DFT results

- ordered AlSb0.5P0.5 (No. 115): LDA mixing enthalpy with respect to F-43m AlSb and F-43m AlP 69.20 meV per atom